Formula  Symmetry  Functional  Result
Au1 Mo1 Zr2  #123  PET-OMAD-S (machine-learned potential)  elastic stiffness constant C44 47.03 GPa; polycrystalline Poisson's ratio ν (Hill average) 0.366; longitudinal wave speed cL in a polycrystal 4.298 km s⁻¹; polycrystalline transverse sound velocity 1.976 km s⁻¹; θD from elastic constants 249.7 K
K4 Se1 Te1  #166  PBEsol  elastic stiffness constant C44 8.24 GPa; maximum zone-centre phonon frequency ω_max of the modelled cell 125.7 cm-1; polycrystalline Poisson's ratio ν (Hill average) 0.291; longitudinal wave speed cL in a polycrystal 3.220 km s⁻¹; polycrystalline transverse sound velocity 1.748 km s⁻¹; θD from elastic constants 169.2 K
H2 Hf1 Te1  #107  PBEsol  elastic stiffness constant C44 57.38 GPa; polycrystalline Poisson's ratio ν (Hill average) 0.209; longitudinal wave speed cL in a polycrystal 4.388 km s⁻¹; polycrystalline transverse sound velocity 2.661 km s⁻¹; θD from elastic constants 359.0 K; directional harmonic mean hole mass ⟨1/mh*⟩⁻¹ 0.742 mₑ
Al1 Cu1 Ti1 Zn1  #216  PBEsol  elastic stiffness constant C44 87.92 GPa; directionally averaged bare plasma frequency 3.852 eV; orientation-averaged ρλ product 14.96 10⁻¹⁶ Ω m²; polycrystalline Poisson's ratio ν (Hill average) 0.330; longitudinal wave speed cL in a polycrystal 5.699 km s⁻¹; polycrystalline transverse sound velocity 2.874 km s⁻¹
F6 Ni1 W1  #148  PBEsol  elastic stiffness constant C44 33.00 GPa; largest local magnetic moment (spin contribution) 1.366 μ_B; polycrystalline Poisson's ratio ν (Hill average) 0.214; longitudinal wave speed cL in a polycrystal 3.147 km s⁻¹; polycrystalline transverse sound velocity 1.898 km s⁻¹; θD from elastic constants 266.0 K
Mo2 Pd1 Ti3  #123  PET-MAD-S 1.6 (machine-learned potential)  elastic stiffness constant C44 44.10 GPa; polycrystalline Poisson's ratio ν (Hill average) 0.369; longitudinal wave speed cL in a polycrystal 5.257 km s⁻¹; polycrystalline transverse sound velocity 2.398 km s⁻¹; θD from elastic constants 321.2 K
SrGaAlSe4  P4/nbm  PET-OMat-S (machine-learned potential)  elastic stiffness constant C44 15.36 GPa; polycrystalline Poisson's ratio ν (Hill average) 0.246; longitudinal wave speed cL in a polycrystal 3.324 km s⁻¹; polycrystalline transverse sound velocity 1.930 km s⁻¹; θD from elastic constants 210.5 K
C1 Hf2 Si1  #194  PET-OMAD-S (machine-learned potential)  elastic stiffness constant C44 132.7 GPa; polycrystalline Poisson's ratio ν (Hill average) 0.244; longitudinal wave speed cL in a polycrystal 5.194 km s⁻¹; polycrystalline transverse sound velocity 3.020 km s⁻¹; θD from elastic constants 402.5 K
C1 O1 Ta2  #123  HSE06  elastic stiffness constant C44 51.87 GPa
Cd4 Mg1 Se2 Te3  #160  PET-MAD-S 1.6+D3(BJ) (machine-learned potential)  elastic stiffness constant C44 11.65 GPa; polycrystalline Poisson's ratio ν (Hill average) 0.357; longitudinal wave speed cL in a polycrystal 3.359 km s⁻¹; polycrystalline transverse sound velocity 1.584 km s⁻¹; θD from elastic constants 167.8 K
Na1 S2 Sc1  #164  PET-OMat-S (machine-learned potential)  elastic stiffness constant C44 20.78 GPa; polycrystalline Poisson's ratio ν (Hill average) 0.251; longitudinal wave speed cL in a polycrystal 5.871 km s⁻¹; polycrystalline transverse sound velocity 3.384 km s⁻¹; θD from elastic constants 407.4 K
Au1 Li1 O4 Sr2  #123  PET-OMat-S+D3(BJ) (machine-learned potential)  elastic stiffness constant C44 36.51 GPa; polycrystalline Poisson's ratio ν (Hill average) 0.282; longitudinal wave speed cL in a polycrystal 4.869 km s⁻¹; polycrystalline transverse sound velocity 2.683 km s⁻¹; θD from elastic constants 370.2 K
Ga6 In1 Sb7  #160  PBEsol  elastic stiffness constant C44 25.43 GPa; polycrystalline Poisson's ratio ν (Hill average) 0.263; HV (empirical estimate) 4.220 GPa; longitudinal wave speed cL in a polycrystal 3.943 km s⁻¹; polycrystalline transverse sound velocity 2.236 km s⁻¹; θD from elastic constants 239.8 K
Cu1 Ir2 Sc3  #123  HSE06  elastic stiffness constant C44 75.20 GPa; polycrystalline Poisson's ratio ν (Hill average) 0.264; longitudinal wave speed cL in a polycrystal 4.923 km s⁻¹; polycrystalline transverse sound velocity 2.789 km s⁻¹; θD from elastic constants 360.1 K
Ag1 Al1 Si1 Te4  #82  PET-OMAD-S (machine-learned potential)  elastic stiffness constant C44 27.06 GPa; polycrystalline Poisson's ratio ν (Hill average) 0.251; longitudinal wave speed cL in a polycrystal 3.286 km s⁻¹; polycrystalline transverse sound velocity 1.894 km s⁻¹; θD from elastic constants 202.4 K
In4GaAl3Sb8  I-4m2  PET-MAD-S 1.6+D3(BJ) (machine-learned potential)  elastic stiffness constant C44 30.47 GPa; polycrystalline Poisson's ratio ν (Hill average) 0.293; HV (empirical estimate) 3.433 GPa; longitudinal wave speed cL in a polycrystal 3.862 km s⁻¹; polycrystalline transverse sound velocity 2.089 km s⁻¹; θD from elastic constants 219.7 K
Al2 As3 Ga1  #157  GFN1-xTB (tight binding)  elastic stiffness constant C44 23.40 GPa; polycrystalline Poisson's ratio ν (Hill average) 0.301; HV (empirical estimate) 4.399 GPa; longitudinal wave speed cL in a polycrystal 4.878 km s⁻¹; polycrystalline transverse sound velocity 2.602 km s⁻¹; θD from elastic constants 306.9 K
Mo1 Rh2 Ti3  #123  PET-OMat-S (machine-learned potential)  elastic stiffness constant C44 50.75 GPa; polycrystalline Poisson's ratio ν (Hill average) 0.366; longitudinal wave speed cL in a polycrystal 5.530 km s⁻¹; polycrystalline transverse sound velocity 2.540 km s⁻¹; θD from elastic constants 343.8 K
Ga1 Sn2 Zr1  #139  PET-OMAD-S (machine-learned potential)  elastic stiffness constant C44 18.84 GPa; polycrystalline Poisson's ratio ν (Hill average) 0.351; longitudinal wave speed cL in a polycrystal 3.978 km s⁻¹; polycrystalline transverse sound velocity 1.908 km s⁻¹; θD from elastic constants 232.3 K
Cu1 Mo2 Ti2  #139  PET-OMat-S (machine-learned potential)  elastic stiffness constant C44 69.66 GPa; polycrystalline Poisson's ratio ν (Hill average) 0.322; longitudinal wave speed cL in a polycrystal 5.693 km s⁻¹; polycrystalline transverse sound velocity 2.920 km s⁻¹; θD from elastic constants 391.9 K
Mo1 Ru2 Ti3  #123  PET-OMat-S (machine-learned potential)  elastic stiffness constant C44 58.96 GPa; polycrystalline Poisson's ratio ν (Hill average) 0.334; longitudinal wave speed cL in a polycrystal 5.997 km s⁻¹; polycrystalline transverse sound velocity 2.995 km s⁻¹; θD from elastic constants 405.5 K
Hg3 S2 Se1  #157  PBEsol  elastic stiffness constant C44 12.56 GPa; polycrystalline Poisson's ratio ν (Hill average) 0.379; longitudinal wave speed cL in a polycrystal 3.133 km s⁻¹; polycrystalline transverse sound velocity 1.383 km s⁻¹; θD from elastic constants 156.0 K
Ru1 Te1 Zr1  #216  WC  elastic stiffness constant C44 61.78 GPa; polycrystalline Poisson's ratio ν (Hill average) 0.315; longitudinal wave speed cL in a polycrystal 5.306 km s⁻¹; polycrystalline transverse sound velocity 2.757 km s⁻¹; θD from elastic constants 334.2 K
TiSiC2  R3m  PET-OMat-S (machine-learned potential)  elastic stiffness constant C44 31.16 GPa; polycrystalline Poisson's ratio ν (Hill average) 0.327